Simulation summary

As$_2$Se$_3$(010) (P2$_1$/c)/Ba$_2$CaWO$_6$(112) (I4/m) interface by r2SCAN+rVV10 → ideal work of separation 0.578 J/m², shortest distance across the interface 1.79 Å, potential step due to the interface dipole 0.804 eV
Mg$_2$PN$_3$(100) (Cmc2$_1$)/As$_2$SO$_6$(001) (P2$_1$2$_1$2) interface by r2SCAN+rVV10 → ideal work of separation 1.15 J/m², shortest distance across the interface 1.84 Å, potential step due to the interface dipole -1.99 eV
TlInS$_2$(0001) (P6$_3$/mmc)/AlInN$_2$(110) (Pmc2$_1$) [wurtzite (10-10)] interface by r2SCAN+rVV10 → ideal work of separation 0.480 J/m², shortest distance across the interface 2.66 Å, potential step due to the interface dipole -0.401 eV
ScSe(100) (Fm-3m)/Li$_2$PdO$_2$(001) (Immm) interface by r2SCAN+rVV10 (remark: this method failed a lab check: work of separation) → ideal work of separation 1.80 J/m²
NbP(101) (I4$_1$md)/CaMg$_2$N$_2$(0001) (P-3m1) interface by r2SCAN+rVV10 (remark: this method failed a lab check: work of separation) → ideal work of separation 1.43 J/m²
VB(010) (Cmcm)/WC(10-10) (P-6m2) interface, fit 3 by r2SCAN+rVV10 → ideal work of separation 5.37 J/m², shortest distance across the interface 1.79 Å, ΔΦ (VB relative to WC) -1.66 eV
P63/mmc Tb(10-10) on Pm-3m BaZrO3(100) by r2SCAN+rVV10 (remark: this method failed a lab check: work of separation) → ideal work of separation 1.64 J/m²
NiSb(10-11) (P6$_3$/mmc)/MoS$_2$(0001) (R3m) interface by r2SCAN+rVV10 (remark: this method failed a lab check: work of separation) → ideal work of separation 1.03 J/m²
ZrAl$_3$(001) (I4/mmm)/TiSi$_2$(001) (Fddd) interface by r2SCAN+rVV10 → ideal work of separation 3.08 J/m², shortest distance across the interface 2.59 Å, ΔΦ (ZrAl$_3$ relative to TiSi$_2$) 0.545 eV
ScAlN$_2$(100) (Pmc2$_1$) [wurtzite (11-20)]/Na$_3$As(10-10) (P6$_3$/mmc) interface by r2SCAN+rVV10 → ideal work of separation 0.838 J/m², shortest distance across the interface 2.26 Å, potential step due to the interface dipole 1.54 eV
MgCl$_2$(0001) (P-3m1)/InSe(0001) (P6$_3$/mmc) interface, fit 2 by r2SCAN+rVV10 → ideal work of separation 0.174 J/m², shortest distance across the interface 3.54 Å, potential step due to the interface dipole -0.0517 eV
P31c Si3N4(10-10) on P21/c Ba3P14(010), fit 2 by r2SCAN+rVV10 → ideal work of separation 1.19 J/m², shortest distance across the interface 1.72 Å, potential step due to the interface dipole 0.147 eV
Fm-3m ScS(100) on Fm-3m HfC(100) by r2SCAN+rVV10 → ideal work of separation 1.09 J/m², shortest distance across the interface 2.21 Å, ΔΦ (ScS relative to HfC) -1.15 eV
Fm-3m K2Se(110) on I-42d CuGaSe2(110) by r2SCAN+rVV10 → ideal work of separation 0.621 J/m², shortest distance across the interface 2.37 Å, potential step due to the interface dipole -2.02 eV
Xe(110) (Fm-3m)/Sr$_2$B$_2$O$_5$(001) (P2$_1$/c) interface by r2SCAN+rVV10 → ideal work of separation 0.152 J/m², shortest distance across the interface 3.52 Å, potential step due to the interface dipole -0.100 eV
GaN(100) (F-43m)/ScAlN$_2$(010) (Pmc2$_1$) [wurtzite (10-10)] interface by r2SCAN+rVV10 → ideal work of separation 3.05 J/m², shortest distance across the interface 1.78 Å, potential step due to the interface dipole 2.01 eV